1. NH2/NH-terminated β-Si3N4(0001) (6.0 NH2 nm⁻², 6.0 NH nm⁻²), band of the scissor of NH2 bonded to Si (3 modes per cell) at the reacting site before the step N-H* + RuCp2 → N-Ru(C5H5)* + CpH, 1.5 nm² per periodic cell: r²SCAN+rVV10 (remark: such values missed their lab check in r2SCAN+rVV10) harmonic vibrational frequency of the band's lowest mode 1525 cm-1, highest harmonic frequency in the band 1532 cm-1, vibrational wavenumber (harmonic, probing field normal to the surface) 1532 cm-1, band position (harmonic, electric vector parallel to the surface) 1525 cm-1
2. SiO2(101) (α-cristobalite, 4.9 single silanols/nm²), band of the scissor of CH2 bonded to two C (mixed with the bend of CH bonded to two C and Ir; C-C stretch of CH bonded to two C and Ir; 5 modes per cell) at the reacting site after the step O-H* + Ir(EtCp)(cod) → O-Ir(cod)* + EtCpH (cod = 1,5-cyclooctadiene), 1.6 nm² per periodic cell: r²SCAN+rVV10 (remark: such values missed their lab check in r2SCAN+rVV10; the product may have lower forms) harmonic vibrational frequency of the band's lowest mode 1452 cm-1, highest harmonic frequency in the band 1504 cm-1, vibrational wavenumber (harmonic, probing field normal to the surface) 1491 cm-1, band position (harmonic, electric vector parallel to the surface) 1468 cm-1